First-principles data

formula  symmetry  system  method  remark  result
ScV4Ru5  P4/mmm  -  r2SCAN  -  lattice parameter a 3.014 Å; lattice constant c 15.30 Å; ρ_calc 9.013 g cm⁻³; average distance from each atom to its closest neighbor 2.579 Å; minimum interatomic distance 2.544 Å
Ag₂SbAsSe₂  Pmn2₁, No. 31  -  PBEsol  -  V/N 27 Å^3/atom
Cr-Al compound Cr₅Al₈  R3m, No. 160  -  r2SCAN  doubtful  D(E) averaged from about 0.4 eV below to about 0.4 eV above EF 0.478 states/eV per atom; spin polarization near the Fermi level -4.54 %; max. atomic spin moment ms 2.942 μ_B
HfTa3Sb4  R3  -  r2SCAN  -  incompressibility 145 GPa
ScZr4Zn5  P4/mmm  neutral Zn-on-Zr antisite (site 2 of 2), 40-atom cell, from the pure elements  PET-OMat-S (machine-learned potential)  -  energy of formation 0.4 eV
yttrium gallium antimonide Y₆GaSb₂  P-62m, No. 189  -  PET-OMat-S (machine-learned potential)  -  elastic stiffness c44 43.59 GPa; Hill-averaged Poisson ratio 0.274; longitudinal sound speed in the polycrystalline material 4.250 km/s; transverse sound velocity vt of the polycrystalline aggregate 2.373 km/s; θD from elastic constants 259.2 K
Be4CoAl  F-43m  Ni substituting for Co, 1 in 8  LDA  doubtful: it includes the strain energy of another functional's geometry  energy of substitution 0.5 eV
barium lanthanum niobium oxide Ba₂LaNbO₆  C2/m, No. 12  scandium substitutional on barium, 1 in 6  SevenNet-0 (machine-learned potential)  -  energy of substitution 0.1 eV